[ωB97X-D3(BJ)] gaseous c-C4F7⁺, singlet, cation of: heptafluorocyclobutyl radical: shortest bond distance r(C–F) = 1.227 Å, longest bonded C–F distance = 1.325 Å, shortest C–C bond distance = 1.569 Å, length of the longest carbon–carbon bond = 1.593 Å
[HSE06 on r2SCAN geometries] amorphous ternary oxide containing gallium and zinc in a mole ratio of 1 to 1, Ga atom (neighbours O at 1.80, 1.83 and 1.87 Å; nearest metal Zn at 2.65 Å; 1.49 Å from the defect) with the most spin in its sphere at an O vacancy (charge +1; the missing O was bonded to 1 Ga and 2 Zn; nearest metals Ga at 1.5 Å, Zn at 2.1 Å, Zn at 2.2 Å, Ga at 2.9 Å and Ga at 3.2 Å) (remark: not checked against measurements; a learned potential made the glass; this method's Ga and In couplings were 30 to 70% too small in two measured radicals; the isotropic part lacks core polarization; this form is never the stable one in HSE06): a_iso for ⁶⁹Ga = 1127 MHz, principal value of A(⁶⁹Ga) with the smallest magnitude = 1062 MHz, gallium-69 principal hyperfine parameter A of intermediate magnitude = 1070 MHz, largest-magnitude principal value of the ⁶⁹Ga hyperfine tensor = 1249 MHz
[r2SCAN+rVV10] 2,2,6,6-tetramethyl-3,5-heptanedione (enol) adsorbed on W(110), with half a layer of O in threefold hollows (2×1), associative (non-dissociative) adsorption at 0.59 nm⁻²: net charge of the adsorbed species by Bader partitioning = 0.04 e, adsorption-induced work function change = -1.18 eV
[r²SCAN] low-density amorphous structure of InGaZnO₄ at 5.24 grams per cubic centimetre, O atom (bonded to 2 Ga and 1 Zn; 3.58 Å from the defect) at an O vacancy holding two H (charge +2; as one H on metal and a hydroxyl; the missing O was bonded to 2 Ga and 1 Zn; nearest metals Ga at 1.7 Å, Ga at 1.9 Å, In at 4.0 Å, Ga at 4.0 Å and Zn at 4.2 Å) (remark: not checked against measurements; a learned potential made the glass; without the cell's charged background, about 0.2 eV higher per unit of positive charge; with the core hole its sign may differ): O 1s XPS binding energy shift (initial-state approximation) referenced to the mean of all O sites in the defect-free film = 0.23 eV, initial-state ΔBE(O 1s) vs. the same atom without the defect = 0.20 eV
[harmonic transition-state theory on rev-vdW-DF2] reaction Al(EtCp)(CH3)2* → Al(EtCp)(CH3)* + CH3* on Al/Ni-terminated NiAl(110) (remark: this method missed its lab check on barriers): log10 of the forward rate constant in s⁻¹ at 200 °C = 10.9, log10 of the forward rate constant in s⁻¹ at 300 °C = 11.3, log10 of the forward rate constant in s⁻¹ at 400 °C = 11.6, log₁₀(k_−1/s⁻¹), reverse step, per site with θ = 1 for each reacting adsorbate, T = 300 °C = 10.4, base-10 logarithm of the reactive sticking coefficient at 300 °C = 0.0
[ωB97M(2)//PBE0-D3(BJ)] gas-phase reaction Sn(dmp)2 → Sn(dmp) + dmp, dmp: 3-dimethylaminopropyl (remark: not checked against measurements): bond dissociation enthalpy, ΔH_298 = 272.3 kJ mol⁻¹
[r2SCAN+rVV10] bare amorphous Al₂O₃ surface, reaction AlCl3(TMEDA)* + 3 H* (on O) → Al vacancy holding 3 H + AlCl3(TMEDA)(g) (TMEDA = tetramethylethylenediamine) at a top Al atom (originally bonded to 3 O), 1.11 nm^2 surface supercell (remark: not checked against measurements; a state may be metastable; one patch of a glass that a learned potential made): E_des of the etch product = 2.18 eV
[rev-vdW-DF2 with spin-orbit coupling] 4-layer stack of BN in Ab Bc Ab Bc stacking, anion positions in capital letters, lowest atomic plane first (remark: not checked against measurements): difference in mean electrostatic potential at the atomic sites (layer 2 minus layer 1, counted from the bottom) = 156.9 mV, difference in mean electrostatic potential at the atomic sites (layer 3 minus layer 2, counted from the bottom) = -130.2 mV, difference in mean electrostatic potential at the atomic sites (layer 4 minus layer 3, counted from the bottom) = 102.9 mV